Calculated properties

At the PBEsol level, magnesium impurity at the CSL Σ3 (111)[11̄0] symmetric tilt boundary in face-centred cubic copper (one solute per 0.66 nm² of boundary area) (remark: the same calculation in r2SCAN missed its lab check) shows a segregation energy from a substitutional site in bulk Cu (negative if bound) (most stable site) of 0.00 eV.